Computed values

compound, theory, closest N-N approach [angstrom], shortest N-Zr contact [angstrom], closest Zr-Zr approach [angstrom]
Σ5 (210)[001] symmetric tilt grain boundary in rock-salt ZrN, DFT (r2SCAN), 3.14, 2.14, 3.14